Simulation summary

Task: estimate the r2SCAN on r2SCAN+rVV10 geometries result for Fe in place of Ti paired with a vacancy of O at the 180° domain wall on (100) in tetragonal BaTiO3 (with a and b clamped to SrTiO3, charge +1, defect at (0.5, 0.5, 0.5) and (0, 0.5, 0.5) of the non-polar parent's cell, one defect per 65 Å² of wall, wall moving held flat) (remark: not checked against measurements).
Answer: barrier for the same area of wall without the defect 0.337 eV

Q: What does LDA on r2SCAN+rVV10 geometries give for the Ti-site Mn dopant–oxygen vacancy complex at the 180° (100) domain wall in tetragonal BaTiO₃ (a and b lattice-matched to SrTiO₃, defect complex of charge 0 at fractional coordinates (0.5, 0.5, 0.5) and (0.5, 0.5, 0) of the nonpolar parent phase, one per 65 Å² of wall, flat-wall motion imposed) (remark: not checked against measurements; may not be converged with the cell's length)?
A: The barrier for the same area of wall without the defect is 0.378 eV.

Task: estimate the PBEsol on r2SCAN+rVV10 geometries result for Si dopant on the Hf site at the 180° (100) domain wall in orthorhombic Pca2_1 HfO₂ (tetragonal order reversed, polar layers in registry, q = 0 e, defect site (0, 0, 0) referred to the non-polar parent cell, 1 defect / 51 Å² of wall, O-through-cation-plane wall motion) (remark: not checked against measurements).
Answer: barrier for the same area of wall without the defect 0.103 eV

Q: What does r2SCAN on r2SCAN+rVV10 geometries give for wurtzite ZnO with Sc replacing Zn at the 180° domain wall on (213̄0) (IDB* model, kink interval 2½ cells, step mechanism: kink motion, charge: +1, wall area per defect: 89 Å²) (remark: not checked against measurements)?
A: The barrier for the same area of wall without the defect is 0.486 eV.

Q: What does PBEsol on r2SCAN+rVV10 geometries give for the N-on-O substitution at the (101) wall between head-to-tail 90° domains in tetragonal PbTiO₃ (charge: -1, defect position (nonpolar parent cell): (0.5, 0, 0.5), domain-wall area per defect: 89 Å²) (remark: not checked against measurements; a lower bound)?
A: The barrier for the same area of wall without the defect is 0.047 eV.

Task: estimate the LDA on r2SCAN+rVV10 geometries result for Fe in place of Ti at the 180° domain wall on (110) in tetragonal PbTiO3 (with a and b clamped to SrTiO3, charge -1, defect at (0.5, 0.5, 0.5) of the non-polar parent's cell, one defect per 91 Å² of wall) (remark: not checked against measurements; may not be converged with the cell's length).
Answer: barrier for the same area of wall without the defect 0.373 eV